DFT results

[PET-OMAD-S (machine-learned potential)] Pt2GeSi (Pmc21), (010) surface, 6.1 Å film: γ_surf = 1.84 J/m2
[DFT-r2SCAN] tetragonal indium lead telluride (InPb4Te5) (I4/mmm), (1 1 0)-oriented surface, 12.8 Å thick layer (remark: doubtful: it includes the strain energy of another functional's geometry): γ_surf = 0.19 J/m2
[DFT-r2SCAN] 4H-germanium, substitutional Ga dopant (GaGe) (site 2 of 2), dopant: Ga, 12.5%: lattice parameter a = 3.990 Å, c lattice constant = 13.29 Å, mean distance between the dopant and its 4 nearest neighbours = 2.472 Å, change in average atomic volume = 0.454 %
[DFT-PBE] InGa3N4 (P63mc), neutral N vacancy (site 2 of 2), 32-atom cell: avg. 1NN radial relaxation around the defect (+ outward, − inward) = -0.051 Å, largest atomic shift in the host crystal = 0.295 Å
[DFT-r2SCAN] orthorhombic NiCuAl intermetallic (Imm2), (0 1 0)-oriented surface, 6.6 Å thick layer (remark: doubtful: it includes the strain energy of another functional's geometry): γ_surf = 2.07 J/m2
[DFT-PBEsol] zinc-blende AlAs (F-43m), (110) surface, 14.1 Å film: γ_surf = 0.82 J/m2
[DFT-PBEsol] hexagonal CoCu intermetallic (P63/mmc): frequency of the lowest Γ-point optical mode (negative values denote imaginary frequencies) = 88.78 cm⁻¹
[HSE06@PBE] tetragonal molybdenum tungsten oxide (MoWO6) (P4mm): calculated energy gap = 1.81 eV
[r2SCAN+D3(BJ)] orthorhombic tungsten hafnium selenide (WHf3Se8) (Pmm2), Br atom occupying a Se lattice site (BrSe) (site 2 of 4), 1 of 16 replaced: N(E) within ~0.4 eV of E_F = 0.465 states/eV per atom
[PW91] rock-salt scandium(III) nitride (Fm-3m), (0 0 1)-oriented surface, 11.3 Å thick layer: ionization potential (IP) = 3.31 eV
[DFT-PBEsol] monoclinic In4AlP3Sb2 (Cm), (0 1 0)-oriented surface, 4.3 Å thick layer: mean nearest-neighbour distance = 2.489 Å, vertical distance between the film's topmost and bottommost nuclei = 3.354 Å, minimum interatomic distance = 2.297 Å
[HSE06@PBE] t-zirconium oxide, (1 0 0)-oriented surface, 5.4 Å thick layer: calculated minimum direct band gap = 4.496 eV [expt.: ZrO2 (tetragonal, P42/nmc): smallest direct gap 5.87 eV (film, nanostructure, 5 nm layers in Al2O3 nanolaminate, Al2O3 absorption subtracted, optical transmission and reflection)]
[PW91] rhombohedral hafnium zirconium nitride (Hf2Zr3N5) (R-3m), O atom occupying a N lattice site (ON) (site 3 of 3), dopant: O, 6.67%: N(E) within ~0.4 eV of E_F = 0.320 states/eV per atom
[PBE+D3(BJ)] trigonal Cu2Sb2Se5 (P-3m1), 2D form, 2-layer stack: energy of cleavage = 0.46 J/m2
[DFT-PBEsol] hexagonal silver bismuth barium nitride (AgBiBa6N2) (P-6m2) (remark: doubtful: the cell and its end members may not have kept one structure): E_mix (ref. BiBa3N and AgBa3N, both P63/mmc) = 23.09 meV per atom
[DFT-r2SCAN] monoclinic PtNiSiGe (P21), (0 0 1)-oriented surface, 14.1 Å thick layer: γ_surf = 1.18 J/m2
[DFT-PBE] WP2 (Cmc21), (010) surface, 5.6 Å film: N(E) within ~0.2 eV of E_F = 0.760 states/eV per atom
[DFT-PBE] rhombohedral thallium vanadium carbide (TlVC2) (R3m), (11-20)-oriented surface, 3.5 Å thick layer: γ_surf = 1.17 J/m2
[PET-OMat-S (machine-learned potential)] A15 triniobium germanide, neutral vacant Ge site (VGe), supercell of 32 atoms, under niobium-rich conditions: formation enthalpy = 3.02 eV
[PET-MAD-S 1.6+D3(BJ) (machine-learned potential)] WSSe (C2/m), sheet, 1 layer: heat of formation = -0.74 eV per atom
[DFT-PBE] diamond cubic elemental silicon, substitutional Al dopant (AlSi), 1 of 32 replaced: lattice parameter a = 5.483 Å, mean distance between the dopant and its 4 nearest neighbours = 2.438 Å, change in average atomic volume = 0.799 %
[SevenNet-l3i5+D3(BJ) (machine-learned potential)] HfO2 (Pca21), (100) surface, 7.9 Å film: γ_surf = 1.51 J/m2
[PBEsol+D3(BJ)] monoclinic lithium bismuth chloride (LiBiCl4) (C2/m), 2D form, 1-layer: conduction band minimum below the vacuum level = 4.65 eV
[DFT-PBEsol] TiAl2 intermetallic, slab cut parallel to the (001) plane, ca. 12 Å thick, outermost aluminum exchanged for germanium: N(E) within ~0.2 eV of E_F = 0.516 states/eV per atom
[DFT-PBE] HfSSe, 2D form (remark: doubtful): conduction band minimum below the vacuum level = 4.92 eV
[PBE+D3(BJ)] monoclinic WMoSSe3 (Cm), 2D form, 1-layer: mean nearest-neighbour distance = 2.470 Å, vertical distance between the top and bottom atoms = 3.410 Å, lattice parameter a = 3.249 Å, b-axis lattice constant = 5.626 Å
[DFT-PBEsol] orthorhombic tantalum tungsten nitride (TaWN2) (Pmm2), O atom occupying a N lattice site (ON) (next to 4 Ta and 2 W), dopant: O, 25%: N(E) within ~0.4 eV of E_F = 0.516 states/eV per atom
[revTPSS] W2MoS4Se2, sheet: conduction band minimum below the vacuum level = 3.79 eV
[DFT (LDA)] zinc-blende indium mononitride, (1 1 0)-oriented surface, 8.9 Å thick layer: conduction band minimum below the vacuum level = 5.11 eV [expt.: InN (P63mc): electron affinity 5.8 eV]
[DFT-r2SCAN] tetragonal hafnium zirconium nitride (HfZrN2) (P4/mmm): transverse wave speed c_T in a polycrystalline solid = 3.940 km s⁻¹, Debye temperature from elastic constants = 572.7 K
[DFT-PBE] tetragonal caesium tetrachloropalladate(II) (P4/mmm), neutral vacant Cl site (VCl), relative to the pure elements, supercell of 28 atoms: formation enthalpy = 2.29 eV
[SevenNet-l3i5 (machine-learned potential)] TaNbN2 (Pm), neutral Nb vacancy (site 2 of 3), 24-atom cell, from the pure elements: formation enthalpy = 3.36 eV